Computed values

When N in fcc Ir: grain-boundary diffusion, Σ9 (221)[11̄0] symmetric tilt is calculated with RPBE (remark: the same calculation in r2SCAN missed its lab check), the energy of the substitutional N above the most stable state of N there is 0.31 eV and the energy of the interstitial N above the most stable state of N there is 0.00 eV.
We ran optB86b-vdW on a bilayer of PtSSe (S-Pt-Se from the bottom) on PtSSe (Se-Pt-S from the bottom) in AcB CaB stacking (sites lettered from the bottom, anions in capitals) (remark: not checked against measurements) and found that its calculated band gap is 0.65 eV.
When Si-site Ga near the a-SiO₂/a-InGaZnO₄ interface (4-coordinated site (all O) in amorphous SiO₂, 0.3 Å away from interface 2) is calculated with hybrid DFT (HSE06) (remark: one site in one model), the net spin moment (charge state 0) is 1 μB, the length of the Ga atom's shortest bond, to O (charge state 0) is 1.755 Å, the intrinsic atomic orbital (IAO) charge of the Ga atom (charge state 0) is 1.16 e and the largest Hirshfeld spin of one atom, on O (charge state 0) is 0.82 μB.
When a substitutional Fe impurity at the Al site (FeAl) in ordered In₀.₂₅Al₀.₇₅P [P4̄3m] (atomically ordered alloy, growth limit most favourable to defect formation, iron and aluminum chemical potentials of -0.14 and -0.74 eV, respectively, measured from the elements) is calculated with r2SCAN with HSE06 band edges (remark: the defect may not keep this charge in a larger cell; not checked against measurements), the formation energy with Fermi level at valence band top (charge +2) is 1.60 eV.